Computed values

1. Hf2Sn (space group I4/mmm, No. 139): PET-OMat-S (machine-learned potential) elastic modulus C11 133.8 GPa, elastic modulus C12 134.3 GPa, elastic modulus C13 69.66 GPa, elastic modulus C33 175.2 GPa, elastic modulus C44 83.65 GPa
2. ordered LiBa0.5Sr0.5Sb (space group P-4m2, No. 115): GGA-PBEsol (remark: doubtful: the cell is unstable against strain in DFT) elastic modulus C11 32.28 GPa, elastic modulus C12 30.88 GPa, elastic modulus C13 17.09 GPa, elastic modulus C33 46.08 GPa, elastic modulus C44 -22.14 GPa
3. TiRhCuPb (space group F-43m, No. 216): MACE-MPA-0 (machine-learned potential) (remark: doubtful: the cell is unstable against strain in DFT) elastic modulus C11 132.2 GPa, elastic modulus C12 139.7 GPa, elastic modulus C44 35.26 GPa
4. ordered Cs0.5Na0.5I (space group P4/nmm, No. 129): PET-MAD-S 1.6 (machine-learned potential) (remark: doubtful: the cell is unstable against strain in DFT) elastic modulus C11 -9.14 GPa, elastic modulus C12 37.74 GPa, elastic modulus C13 2.57 GPa, elastic modulus C33 18.34 GPa, elastic modulus C44 2.16 GPa
5. TaCu2Al (space group Fm-3m, No. 225): EAM (force field) elastic modulus C11 99.29 GPa, elastic modulus C12 105.1 GPa, elastic modulus C44 58.41 GPa
6. beta-BaHfP2O8: MACE-MPA-0 (machine-learned potential) elastic modulus C11 120.9 GPa, elastic modulus C12 108.2 GPa, elastic modulus C13 27.69 GPa, elastic modulus C33 67.97 GPa, elastic modulus C44 1.90 GPa
7. WCo2GeSi2 (space group P4mm, No. 99): PET-OMat-S (machine-learned potential) (remark: doubtful: the cell is unstable against strain in DFT) elastic modulus C11 172.9 GPa, elastic modulus C12 231.1 GPa, elastic modulus C13 152.6 GPa, elastic modulus C33 180.4 GPa, elastic modulus C44 37.08 GPa
8. W4GaC2As (space group P-6m2, No. 187): GGA-PBEsol (remark: doubtful: the cell is unstable against strain in DFT) elastic modulus C11 345.3 GPa, elastic modulus C12 134.0 GPa, elastic modulus C13 209.3 GPa, elastic modulus C33 351.0 GPa, elastic modulus C44 -47.72 GPa
9. NbRuNiAl (space group F-43m, No. 216): PET-OMat-S (machine-learned potential) elastic modulus C11 194.4 GPa, elastic modulus C12 195.3 GPa, elastic modulus C44 78.38 GPa
10. CsScMnCl6 (space group P312, No. 149): MACE-MPA-0 (machine-learned potential) elastic modulus C11 44.92 GPa, elastic modulus C12 39.96 GPa, elastic modulus C13 12.05 GPa, elastic modulus C33 13.61 GPa, elastic modulus C44 0.37 GPa
11. VRuAuZn (space group F-43m, No. 216): GGA-PBEsol (remark: doubtful: the cell is unstable against strain in DFT) elastic modulus C11 124.2 GPa, elastic modulus C12 239.8 GPa, elastic modulus C44 41.86 GPa
12. ZnBiAsSe (space group R3m, No. 160): GGA-PBEsol (remark: doubtful: the cell is unstable against strain in DFT) elastic modulus C11 74.38 GPa, elastic modulus C12 30.40 GPa, elastic modulus C13 18.81 GPa, elastic modulus C33 45.01 GPa, elastic modulus C44 -10.35 GPa
13. Rb3RhF6 (space group R-3): DFT-LDA elastic modulus C11 68.54 GPa, elastic modulus C12 45.03 GPa, elastic modulus C13 31.48 GPa, elastic modulus C33 48.75 GPa, elastic modulus C44 8.97 GPa, largest normal-mode wavenumber at the simulation cell's Brillouin-zone center 553.4 cm^-1
14. Na2ZnO2 (space group I4/mmm): SevenNet-0 (machine-learned potential) elastic modulus C11 59.80 GPa, elastic modulus C12 17.74 GPa, elastic modulus C13 20.58 GPa, elastic modulus C33 143.9 GPa, elastic modulus C44 -1.40 GPa
15. Au2Al3 (space group P-3m1, No. 164): PET-OMAD-S (machine-learned potential) elastic modulus C11 143.2 GPa, elastic modulus C12 107.0 GPa, elastic modulus C13 69.56 GPa, elastic modulus C33 129.1 GPa, elastic modulus C44 2.59 GPa
16. Ir2AlSi (space group Fm-3m): GGA-PBEsol (remark: doubtful: the cell is unstable against strain in DFT) elastic modulus C11 116.4 GPa, elastic modulus C12 326.6 GPa, elastic modulus C44 87.24 GPa